First-principles data

Crystal; Symmetry; Functional; Shear modulus μ [GPa]; Young's modulus of elasticity [GPa]
SrYCuS3; Pnma; r²SCAN; 34; 86